Simulation summary

Within DFT (LDA), tetragonal Ru3Nb2 (space group I4/mmm, no. 139) is found to have a DOS near E_F (about ±0.2 eV) of 0.782 states/eV per atom.
Within TM, tetragonal Ti5N4 (space group I4/m, no. 87) is found to have a DOS near E_F (about ±0.2 eV) of 0.541 states/eV per atom.
Within r²SCAN+D3(BJ), Ge3S4Te2 (space group P3m1) is found to have a DOS near E_F (about ±0.2 eV) of 0.463 states/eV per atom.
Within DFT-r2SCAN, trigonal Al2WNb3C2 (space group P3m1, no. 156) is found to have a DOS near E_F (about ±0.2 eV) of 0.349 states/eV per atom, a modulus of rigidity (Hill average) of 124.6 GPa, an aggregate Young's modulus Y (VRH) of 308.0 GPa, a C11 of 340.0 GPa, a C12 of 95.86 GPa and a C13 of 140.2 GPa.
Within DFT-PBEsol, tetragonal Ru2TaMg (space group P4/mmm, no. 123) is found to have a DOS near E_F (about ±0.2 eV) of 0.567 states/eV per atom, an average Fermi velocity of 4.625 10⁵ m/s, a modulus of rigidity (Hill average) of 94.24 GPa, an aggregate Young's modulus Y (VRH) of 241.6 GPa, a C11 of 366.1 GPa and a C12 of 138.3 GPa.
Ti3W (space group Immm) was studied in DFT-PBEsol, where its DOS near E_F (about ±0.2 eV) equals 1.436 states/eV per atom, its average Fermi velocity equals 2.712 10⁵ m/s, its modulus of rigidity (Hill average) equals 50.43 GPa, its aggregate Young's modulus Y (VRH) equals 135.4 GPa, its ν_VRH equals 0.342 and its polycrystalline longitudinal elastic wave velocity v_l equals 4.999 km/s.
Within DFT-PBEsol, trigonal IrMo2O6 (space group P-3m1, no. 164) (under 7.5 GPa) (remark: not the ground state) is found to have a DOS near E_F (about ±0.2 eV) of 0.357 states/eV per atom, a spin polarization near the Fermi level of -49.17 % and a largest on-site spin moment of 1.256 μ_B.
orthorhombic W3Nb2Ta3 (space group Immm, no. 71) was studied in DFT-PBEsol, where its DOS near E_F (about ±0.2 eV) equals 0.868 states/eV per atom.
monoclinic V2NiGe2 (space group C2/m, no. 12) (at the lattice parameters of NiTi2Ge2) was studied in AM05 (remark: doubtful: the average over energy may be far from the value at the Fermi level itself, and can even change the other way), where its DOS near E_F (about ±0.2 eV) equals 0.754 states/eV per atom.
Within DFT-r2SCAN, Ni2AuZn (space group I4/mmm) (-0.75% biaxial strain in the (001) plane) (remark: doubtful: the average over energy may be far from the value at the Fermi level itself, and can even change the other way) is found to have a DOS near E_F (about ±0.2 eV) of 0.838 states/eV per atom.
Within DFT-r2SCAN, monoclinic Ru3CoW (space group Cm, no. 8) (uniaxial strain ε = +0.5% along [001]) is found to have a DOS near E_F (about ±0.2 eV) of 0.939 states/eV per atom, an E_strained − E_unstrained of 0.298 meV per atom and a uniaxial stress σ (positive in tension) of 1.541 GPa.
Within DFT-r2SCAN, monoclinic PbSn3Pd2Ca2 (space group Cm, no. 8) (at the lattice parameters of Ca2Pd2Sn3Ge) is found to have a DOS near E_F (about ±0.2 eV) of 0.334 states/eV per atom.